oxidative addition of CH₄ to Ru(cod)(CO)₂ in the gas phase, giving RuH(CH₃)(cod)(CO)₂, cod: 1,5-cyclooctadiene; transition-state theory with Eckart tunneling on r2SCAN-D4//ωB97X-D3(BJ) (remark: the same calculation in ωB97M-V missed its lab check on rates; may be far slower at low pressure); log10 of the high-pressure-limit rate constant (cm³ molecule⁻¹ s⁻¹) at 100 °C: -23.3; log10 of the high-pressure-limit rate constant (cm³ molecule⁻¹ s⁻¹) at 200 °C: -21.3; log10 of the high-pressure-limit rate constant (cm³ molecule⁻¹ s⁻¹) at 300 °C: -19.9; log10 of the high-pressure-limit rate constant (cm³ molecule⁻¹ s⁻¹) at 400 °C: -18.9
InP (F-43m) with F on 3.12% of the P sites (6.1×10²⁰ cm⁻³), periodic array of neutral dopants, at the undoped r2SCAN+rVV10 lattice, site symmetry mm2, no spin-orbit coupling; r2SCAN meta-GGA (remark: not checked against measurements; another form is close in energy, and other methods may prefer it); dopant-induced VB edge shift (host-core reference): -0.066 eV; VBM spectral weight: 88 %; F character at the top of the valence band: 0.3 %; CBM energy of the doped crystal relative to the pristine CBM, after alignment at the host cores: 0.165 eV; spectral weight retained by the conduction band edge: 80 %; proportion of the CBM wavefunction residing on F: 0.2 %
α-Al₂O₃(0001) (hydroxylated, bridging OH: 15.3 nm⁻²), band of the bend of CH bonded to two C (the 3rd highest in wavenumber of 9 such; 2 modes per cell) at the reacting site after the step O-H* + SiPh(OMe)3 → O-SiPh(OMe)2* + MeOH, slab model with a cell area of 1.4 nm²; rev-vdW-DF2 (remark: not checked against measurements; the product may have lower forms); out-of-plane IR intensity per cell: 1.1 km/mol
polar orthorhombic (Pca21) ZrO2 with Lu on 6.25% of the cation sites and compensating vacancies on 1.56% of the O sites, clamped to the polar phase's (001) plane at +2% biaxial strain, in its own lowest orientation, one quasi-random Zr30Lu2O63 cell; r2SCAN+rVV10; mean atomic charge of Lu from Bader analysis: 2.21 e; mean atomic charge of Zr from Bader analysis: 2.69 e; mean atomic charge of O from Bader analysis: -1.35 e
reaction Hf(NH2)(Cp)* → Hf(Cp)* + NH2* on Hf/N-terminated HfN(100); harmonic transition-state theory on optB88-vdW//rev-vdW-DF2 (remark: the same calculation in rev-vdW-DF2 missed its lab check on barriers); log10(kf/s⁻¹) at 200 °C: -2.3; log10(kf/s⁻¹) at 300 °C: 0.3; log10(kf/s⁻¹) at 400 °C: 2.2; log10 of the reverse reaction rate per site in s⁻¹ at unit coverages and 300 °C: 10.7
NiSi2 (Fm-3m), He migration by the interstitial mechanism, on the way He takes a site of Si and pushes that atom out, at the highest saddle for diffusion in three dimensions, He next to 4 Si and 3 Ni, host Si displaced off the lattice sites; r2SCAN meta-GGA (remark: rough, from a coarse k-mesh); relaxation volume ΔV_rel: 10.6 Å3
amorphous indium gallium zinc oxide with an atomic ratio of In:Ga:Zn = 5:1:3, O atom (bonded to 3 In and 1 Zn; 3.58 Å from the defect) at interstitial H (charge -1; as H on metal; nearest metals Zn at 1.7 Å, In at 1.9 Å, In at 2.7 Å, In at 3.3 Å and Ga at 3.3 Å); LAK on r2SCAN geometries (remark: such values missed their lab check; a learned potential made the glass; usually not the lowest form at this charge); nuclear quadrupole coupling constant C_Q of ¹⁷O: 1.53 MHz
rutile GeO₂, point defect Ir_Ge, charge +1, spin 1, about D2h symmetry, nucleus: Ir with 6 O at 1.92 to 1.93 Å, part of the defect and with the most spin; PBEsol on HSE06 geometries (remark: transition-metal guests' couplings missed their lab check; much of the isotropic part may be the PAW potential's error; the PAW potential made test molecules' isotropic parts too large; the orbital term is left out, and may be large; the isotropic part lacks core polarization); A_iso(¹⁹³Ir): -49.8 MHz
amorphous indium gallium zinc oxide with an atomic ratio of In:Ga:Zn = 2:1:2, O atom (bonded to 3 In and 1 Zn; 2.99 Å from the defect) at interstitial H (charge -1; as a hydroxyl; nearest metals Zn at 2.4 Å, In at 2.5 Å, Zn at 2.7 Å, In at 2.9 Å and In at 3.0 Å); HSE06 on r2SCAN geometries (remark: such values missed their lab check; a learned potential made the glass; it may ionize in a larger cell; metals trap two of the electrons, and in HSE06 such forms are almost never as stable as charge +1); nuclear quadrupole coupling constant C_Q of ¹⁷O: 1.87 MHz
Mo3Si (Pm-3n), Ru migration by the vacancy mechanism, on Mo's site, paired with a vacancy of Mo, rich limits set by the pure elements or spontaneous vacancies, ignoring other compounds; RPBE on r2SCAN geometries (remark: the same calculation in r2SCAN missed its lab check; an upper bound; diffusion in real samples may be far faster); activation energy of diffusion with equilibrium vacancies, Mo-rich: 4.38 eV; activation energy of diffusion with equilibrium vacancies, Si-rich: 3.97 eV
Mg in the Cu (fcc) Σ7 (111) twist grain boundary, taking the place of copper atoms, 2.58 solute atoms per square nanometre; PBEsol + Landauer transport (remark: the same calculation in r2SCAN missed its lab check on pure metals' clean boundaries; the solute changed the boundary's structure; may not be converged); solute-induced increase in specific grain boundary resistance: 0.006 fΩ m²; resistance–area product (RA): 0.112 fΩ m²; average reflection probability R: 11.1 %; area-normalized Landauer conductance: 0.9915 ×10¹⁵ S/m²
hydroxylated α-cristobalite SiO₂(101) (single silanols, 4.9 OH/nm²), band of the bend of OH bonded to Hf and Si (mixed with the bend of OH bonded to Si; one mode per cell) at the reacting site after the step Hf-O-H* + AlMe3 → Hf-O-AlMe2* + CH4 (earlier: HfCl4 binds at O-H and loses Cl as HCl, then H2O replaces the grafted group's Cl with OH, releasing HCl (three times)), slab model with a cell area of 1.6 nm²; rev-vdW-DF2 (remark: not checked against measurements; the product may have lower forms); out-of-plane IR intensity per cell: 140 km/mol
cubic Al₈SbAs₇ (F4̄3m), point defect Bᵢ, chemically ordered alloy; r2SCAN with HSE06 band edges (remark: a lower state may be missing; a further charge may be stable); highest stable charge state: 1 e; minimum stable charge state: -1 e
wurtzite ZnO (P6₃mc), point defect Pd_Zn, defect conc. 1E20/cm3, q = +1, 3 unpaired e⁻, excl. free-carrier scattering; r2SCAN + T-matrix and Boltzmann transport (remark: this method missed its lab check on dopants that give free carriers; the defect's scattering is probably a little low; leaves out scattering by the defect's spin or reorientation; the longest shear waves are probably too slow); ⟨τph-def⁻¹⟩ at 0.5 THz (IFC perturbation only): 0.034 ns⁻¹; ⟨τph-def⁻¹⟩ at 1 THz (IFC perturbation only): 0.45 ns⁻¹
the gas-phase protolysis TiCl3F + HCl → TiCl4 + HF; CCSD(T)//ωB97X-D3(BJ) (remark: the same calculation in ωB97M-V missed its lab check on activation energies; its basis overbinds saddles with such heavy atoms, so the barrier is probably too low); enthalpic barrier at 298 K from infinitely separated reactants along the singlet reaction path: 55.4 kJ mol⁻¹
Ru/o-HfO₂/Ru stack in short circuit ((111)-oriented Pca2_1 film, (0001)-oriented metal), 6 cation planes thick, hcp Ru strained to fit the film, abrupt single-domain model, polarization counted from cubic fluorite, with 1/2 O removed for each outermost cation at its top interface, polarized toward the top interface; LDA on r2SCAN+rVV10 geometries (remark: not checked against measurements); Ez in the film (+z along the out-of-plane polarization): -1.0 MV/cm
amorphous In-Zn oxide (In:Zn = 1:3), O atom (bonded to 3 In and 1 Zn; 2.50 Å from the defect) at an O vacancy holding two H (charge +2; as one H on metal and a hydroxyl; the missing O was bonded to 1 In and 3 Zn; nearest metals In at 1.9 Å, Zn at 2.2 Å, Zn at 2.2 Å, Zn at 2.3 Å and In at 3.3 Å); HSE06 on r2SCAN geometries (remark: such values missed their lab check; a learned potential made the glass); nuclear quadrupole coupling constant C_Q of ¹⁷O: 3.29 MHz
surface step Ni(CH₂CHCH₂)₂* → Ni(CH₂CHCH₂)(CH₂CHCH)* + H* on the Ni termination of δ-Ni₂Si(100) (cell axes b < a < c) covered beforehand with 2.9 N(CH₃)₂ per nm², periodic surface cell of 1.05 square nanometres; RPBE//rev-vdW-DF2 (remark: the layer rearranges into a higher form than its reference, and a lower one may exist; it binds differently on the clean surface); ΔETS relative to the clean surface (gas-phase reference for both): 2.36 eV
zincblende ZnSe (F4̄3m), (v_Se + N_Se) complex, defect charge +1, Cs point symmetry; r2SCAN meta-GGA (remark: the structure may be metastable in r2SCAN); average N–Zn bond length (4 bonds of the defect N, 64-site supercell, single k-point): 1.957 Å; net μ_spin: 0 μ_B
a-InGaO (In:Ga = 1:5), O atom (neighbours Ga at 1.85 Å (which has 4 O), Ga at 1.90 Å (5 O), In at 2.10 Å (6 O); 2.37 Å from the defect) at an O vacancy (charge +2; the missing O was bonded to 1 In and 2 Ga; nearest metals In at 2.3 Å, Ga at 2.5 Å, Ga at 2.9 Å, Ga at 3.1 Å and Ga at 3.3 Å); r2SCAN with half a core hole (remark: such values missed their lab check; a learned potential made the glass; includes a lasting rearrangement of the glass); change in oxygen K-edge X-ray absorption onset energy from that of the same atom without the defect: -1.00 eV; O K-edge absorption centroid shift relative to the same atom without the defect: 0.27 eV
an SnS-type monolayer of Pb2SeTe (Pb and Se above, Pb and Te below), relaxed from a polar start; HSE06 on r2SCAN+rVV10 geometries (remark: not checked against measurements); 2D in-plane polarisation: 122 pC/m; change in electrostatic potential from the vacuum below to the vacuum above: 0.158 V; metal-ion effective charge averaged over its polar off-centering: 4.6 e
AlN(101̄0) with NH₂ and H coadsorbed one per site on all first-layer Al and N atoms respectively, band of the antisymmetric Al-N stretch of NH bonded to three Al (one mode per cell) at the reacting site after the step N-H* + HfCl4 → N-HfCl3* + HCl, slab model with a cell area of 0.9 nm²; HSE06-D3(BJ) (remark: the product may have lower forms); bond length averaged over the stretching bonds: 1.878 Å
the reaction H2* → 2 H* on Ir(111) precovered with 7.8 Cl per nm², 1.03 nm² cell; optB88-vdW//rev-vdW-DF2 (remark: not checked against measurements; the search may have missed a lower arrangement of the layer); reaction energy E_rxn, non-interacting separate adsorbates: -0.17 eV
ZrSiO4 (I41/amd), F on O's site next to interstitial H, charge -1, spin 1/2, about C1 symmetry, nucleus: H with 1 Si at 1.46 Å, part of the defect, 2.7 Å from the atom with the most spin; PBEsol on HSE06 geometries; ¹H isotropic hyperfine coupling constant: -5.61 MHz; ¹H dipolar hyperfine coupling T (A∥ = a_iso + 2T): 4.41 MHz; local spin population from Voronoi analysis: 0.041 electrons
a-GaZnO (Ga:Zn = 1:1), Ga atom (bonded to 4 O; 2.76 Å from the defect) at an O vacancy holding one H (charge -1; as H on metal; the missing O was bonded to 1 Ga and 3 Zn; nearest metals Ga at 1.8 Å, Zn at 2.6 Å, Zn at 2.6 Å, Zn at 2.7 Å and Ga at 2.8 Å); r2SCAN meta-GGA (remark: not checked against measurements; a learned potential made the glass; metals trap two of the electrons; includes a lasting rearrangement of the glass; without the cell's charged background, about 0.2 eV higher per unit of positive charge; with the core hole its sign may differ); initial-state Ga 1s core-level shift (CLS) from the mean Ga binding energy in the defect-free film: -0.05 eV; initial-state contribution to the Ga 1s binding energy shift, referenced to the same atom with no defect present: 0.02 eV
layered hexagonal AlN co-doped with 12.5 cat% Ga and 12.5 cat% La, held flat, fully relaxed, single Al₃₆Ga₆La₆N₄₈ SQS; r2SCAN+rVV10; mean atomic charge of Al from Bader analysis: 2.50 e; mean atomic charge of La from Bader analysis: 1.79 e; mean atomic charge of Ga from Bader analysis: 1.65 e; mean atomic charge of N from Bader analysis: -2.31 e
the reaction NbF5* + Si* → NbF4* + SiF* on Si-terminated NbSi2(10-12) precovered with 13.7 Si per nm², 1.53 nm² cell; harmonic transition-state theory on rev-vdW-DF2 (remark: this method missed its lab check on clean surfaces' barriers; a ligand has nearly left the adsorbed molecule; the surface itself rearranges; the layer has a lower arrangement that the search missed; may be too fast, as any rise to the separated fragments isn't counted); lg(kf/s⁻¹) at 200 °C, site-normalised, unit coverages: 7.0; lg(kf/s⁻¹) at 300 °C, site-normalised, unit coverages: 8.1; lg(kf/s⁻¹) at 400 °C, site-normalised, unit coverages: 8.8
amorphous indium gallium zinc oxide with an atomic ratio of In:Ga:Zn = 1:3:6, Zn atom (bonded to 4 O at 1.85 to 2.11 Å), quenched structure 6, no defects; LAK on r2SCAN geometries (remark: such values missed their lab check; a learned potential made the glass; the sign means little, as η is near 1); zinc-67 quadrupolar coupling C_Q: -27.5 MHz
near-interface V_Ga at SiO₂/GaN(11̄00), 6.2 Å deep in GaN, measured from interface 2, 4-fold coordinated by N; HSE06 hybrid DFT (remark: one site in one model; the defect moves or rebonds away from this site; a broken-symmetry spin state; this method missed its lab check); defect effective U parameter centered on charge state +2: 0.51 eV; defect effective U parameter centered on charge state +1: -0.41 eV
zinc-blende AlAs (F-43m), vacancy of As, net spin 0 μB at charge +1 and 1 μB at charge 0; r2SCAN meta-GGA (remark: one charge is never the lowest (negative U)); offset ΔQ of the potential energy curve minima for charge states +1 and 0: 4.74 amu^½ Å; largest atom displacement on changing charge state, +1/0: 0.29 Å
amorphous Ga₂O₃, O atom (of a hydroxyl; neighbours Ga at 1.88 Å (which has 4 O), Ga at 1.96 Å (6 O); H at 0.978 Å; 0.98 Å from the defect) at interstitial H (charge +1; as a hydroxyl; nearest metals Ga at 2.4 Å, Ga at 2.5 Å, Ga at 2.5 Å, Ga at 2.6 Å and Ga at 3.0 Å); r2SCAN ΔSCF (remark: a learned potential made the glass; without the cell's charged background, about 0.2 eV higher per unit of positive charge); O 1s BE shift vs. mean O BE of the defect-free film: 1.30 eV
elementary step Si₂H₆_ad → 2 SiH₃_ad on Rh(211) with a Cl precoverage of 5.6 × 10¹⁴ atoms/cm², periodic surface cell of 1.07 square nanometres; optB88-vdW//rev-vdW-DF2 (remark: the same calculation in rev-vdW-DF2 missed its lab check on clean surfaces' barriers; an adsorbed state may be short-lived; only a state on top of the layer, and a chemisorbed one may have been missed; it may split as it lands; the path may rise further; only an estimate, as no saddle converged); activation barrier relative to the adsorbed reactant: 0.00 eV